1. tetragonal CuIn2AsS2 (I-4m2, no. 119): HSE06 with spin-orbit coupling where it matters, at 300 K density-of-states mass of the holes in HSE06 1.23 mₑ
2. cubic MnSc2O4 (Fd-3m, no. 227): r2SCAN+U, with HSE06's ε∞ static permittivity 14.7
3. rhombohedral K2Sr(SeO4)2 (R-3m, no. 166): r2SCAN+rVV10 shear modulus 25 GPa, Young's modulus 65 GPa
4. trigonal Mg2ZnO3 (P-3m1, no. 164): r2SCAN+rVV10 electrons' distance to the next band at their edge 3.45 eV, holes' least distance to the next band, among the states near their edge 0.00 eV, hole mass in the lightest direction 2.12 mₑ, hole mass in the heaviest direction 5.93 mₑ, distance from the holes' edge to the other spin's 0.00 eV, holes' distance to the next band at their edge 0.00 eV
5. monoclinic Cs12Hg12InSb11Se36 (Cm, no. 8), (11-1) surface: DFT-r2SCAN surface energy 0.14 J/m²
6. Pt5ZnAl2 (Cmmm): RPBE (remark: on (221)) double layer's capacitance in RPBE 17.9 μF/cm², potential of zero charge in RPBE 0.18 V
7. monoclinic Cd3(PO4)2 (cadmium orthophosphate) (P21/c, no. 14): DFT-HSE06 computed band gap 4.06 eV
8. rhombohedral Sb2SiTe4 (R-3m, no. 166): DFT-r2SCAN volume 31.3 Å³ per atom
9. rhombohedral Cs4MgCl6 (R-3c, no. 167): DFT-r2SCAN net moment 0.00 μB per atom
10. Ag2HgSnSe3S (P1): a search for surface states (r2SCAN+rVV10) (remark: a learned potential puts a cut that couldn't be used 0.11 J/m² lower; a narrow gap among heavy atoms, without spin-orbit coupling) computed part of the gap that surface states fill 0.19 eV, computed reach of filled surface states into the gap 0.19 eV, computed reach of empty surface states into the gap 0.00 eV
11. enargite-type Cu3SbS4, neutral v_S center, S-rich: HSE06+D3 defect formation energy 1.22 eV
12. Ta24W7Bi (Fmmm): DFT-r2SCAN net moment 0.00 μB per atom
13. tetragonal CuCd2GaS4 (I-4, no. 82): DFT-r2SCAN volume 21.7 Å³ per atom
14. triclinic Bi2AsS2 (P-1, no. 2), (001) surface: band alignment in G0W0 (on r2SCAN's bands) ionisation energy by G0W0 at the most stable face 6.28 eV, electron affinity by G0W0 5.27 eV
15. orthorhombic Sr3CuAg2 (Pnma, no. 62): r2SCAN+rVV10 elongation of the equilibrium shape 1.27, flatness of the equilibrium shape 1.062, share of the equilibrium shape on its main form of face 42 %, mean surface energy of the equilibrium shape 0.62 J/m², formation energy of a 5 nm particle -0.014 eV per atom, sphericity of the equilibrium shape 0.93
16. PdN6O14 (P21/c): DFT-HSE06 computed band gap 2.06 eV
17. monoclinic Mn2Pd3 (C2/m, no. 12): DFT-r2SCAN largest atomic moment 4.00 μB, magnetisation 0.00 T, size of the spin polarisation at Fermi level 0.00 %, lead of parallel spins over the best other order -139 meV per magnetic atom [measured: Mn2Pd3 (phase not stated): ordered moment 4.1 μB (for Mn, neutron diffraction)]
18. Fe2Be3B (P63/mmc): DFT-r2SCAN density 5.10 g/cm³, energy above competing phases 16 meV/atom, cohesive energy 4.72 eV/atom, states at Fermi level 0.25 per eV per atom
19. Ca4Al6O13 (I-43m): DFT-r2SCAN (remark: no self-trapped carrier was found) electron self-trapping energy 0.00 eV
20. orthorhombic NiGaAlO4 (Imma, no. 74), (121) surface: DFT-r2SCAN surface energy 1.81 J/m²
21. rhombohedral BaCe(CO3)2F (R-3m, no. 166): r2SCAN+rVV10 density 4.97 g/cm³, energy above competing phases 0 meV/atom, cohesive energy 6.38 eV/atom [measured: density 4.6 g/cm³ (huanghoite)]
22. tetragonal Ta4NbGe3 (I4/mcm, no. 140): DFT-r2SCAN energy of formation -0.42 eV per atom
23. triclinic AgHg3Cd8Se12 (P1, no. 1): r2SCANh volume 28.6 Å³ per atom
24. Ba2Ir3O9 (I23), (110) surface: RPBE adsorption energy of H by RPBE -0.89 eV, adsorption energy of CH3 by RPBE 0.44 eV, adsorption energy of H less that of CH3 by RPBE -1.33 eV